At the r2SCAN level, a S atom occupying a P lattice site (S_P) (site 2 of 2) in ordered TaAs₀.₄P₀.₆ [#187] (1 in 9) shows a unit-cell parameter a of 3.349 Å, a unit cell dimension c of 16.84 Å, an average bond length at the dopant site (6 nearest neighbors) of 2.532 Å and a per-atom volume change ΔV/V0 of -0.238 %.